Computed values

tetragonal Mg2HfZrO6 (I4/m)
functional: PBE
crystallographic density D_x: 5.483 g/cm^3
mean NN distance: 2.110 Å
a: 5.600 Å
lattice parameter c: 8.001 Å
average distance from the Mg site to its 8 nearest neighbors: 2.585 Å

orthorhombic HfTaSi2 (Pmmm)
functional: PET-OMat-S (machine-learned potential)
remark: without LO-TO splitting
highest-frequency Γ mode without LO–TO splitting: 370 cm-1

MoS2 (moly disulfide), sheet
functional: r2SCAN
calculated direct band gap: 1.758 eV

tetragonal TiIn (P4/mmm)
functional: r2SCAN
average volume per atom: 19.0 A^3/atom

tetragonal GaAl7As8 (P-4m2)
functional: HSE06
calculated direct band gap: 2.108 eV

double perovskite strontium magnesium tungstate (I4/m), (001) plane strained biaxially by -2.4%
functional: PBE
wavenumber of the lowest-lying optical phonon at the Brillouin zone centre (negative if imaginary): 81.60 cm-1
⟨ε_∞⟩: 4.362
static refractive index n(0) averaged over directions: 2.089
n_e − n_o: 0.022

tetragonal Si2CGe (P-4m2)
functional: r2SCAN
a: 3.484 Å
lattice parameter c: 9.938 Å
crystallographic density D_x: 3.878 g/cm^3
mean NN distance: 2.108 Å
minimum first-shell distance around Ge: 2.289 Å
maximum first-shell Ge–neighbour separation r_max: 2.303 Å

rhombohedral NbTiAl10 (R-3)
functional: PET-OMAD-S (machine-learned potential)
formation energy: -0.23 eV atom⁻¹

trigonal InBN2 (P3m1)
functional: HSEsol
calculated band-gap energy: 1.89 eV

nitratine (nitrate of soda) (R-3c)
functional: PBEsol
wavenumber of the lowest-lying optical phonon at the Brillouin zone centre (negative if imaginary): 68.00 cm-1

orthorhombic Ta2O5 (ditantalum pentoxide) (Pmmn)
functional: PBE
formation energy: -2.97 eV atom⁻¹
experiment: Ta2O5 (β, orthorhombic): formation enthalpy = -2047.3 kJ/mol, or -3.0313 eV/atom

cubic IrP3 (iridium triphosphide) (Im-3), keeping the IrAs3 lattice
functional: PET-OMat-S (machine-learned potential)
longitudinal acoustic velocity (polycrystalline average): 5.354 km/s
shear sound speed (polycrystalline): 3.607 km/s
θ_D from elastic constants: 432.6 K

HgZn3Te4 (Amm2), -1% uniaxial strain along [010]
functional: LDA
average volume per atom: 28.8 A^3/atom

tetragonal Pb3ZrTi2O9 (P4mm), uniaxial strain ε = +2.4% along [001]
functional: PBE
average transverse strain: -0.474 %

trigonal ScGe2SbSe5 (P3m1), (0001) plane strained biaxially by -0.75%
functional: LDA
electron effective mass: 0.58 mₑ

monoclinic In2GaSb3 (Cc), (010) plane strained biaxially by +0.5%
functional: r2SCAN
maximum first-shell Sb–neighbour separation r_max: 2.848 Å
strain perpendicular to the (010) plane: -0.312 %